near-interfacial V_O defect with one H atom added, a-SiO2 on a-InGaZnO4, within non-crystalline InGaZnO4, 0.7 Å from interface no. 2 by HSE (remark: one site in one model; one charge is only metastable; the glass itself may hold the carrier; the passivant doesn't stay bonded at the defect; includes a wider rearrangement of the stack; its depth differs with its charge; this method missed its lab check) → Fermi level above the amorphous InGaZnO4 VBM at which charge states +3 and +1 have equal formation energy 2.88 eV
near-interfacial V_O defect with one H atom added, a-Al2O3 on a-InGaZnO4, within non-crystalline InGaZnO4, 2.4 Å from interface no. 1 by HSE (remark: one site in one model; one charge is only metastable; the passivant doesn't stay bonded at the defect; a nearby site is lower; a lower state of another sort isn't counted; includes a wider rearrangement of the stack; its depth differs with its charge; this method missed its lab check) → Fermi level above the amorphous InGaZnO4 VBM at which charge states +3 and +2 have equal formation energy 4.73 eV